Computed values

Within DFT (PBEsol), MnCu$_{14}$Al (P4/mmm) is found to have a mean density of states in a window of roughly ±0.4 eV centred on E$_F$ of 0.366 states/eV per atom, a spin polarization near the Fermi level of -18.38 % and a maximum site-projected spin moment of 3.642 μ_B.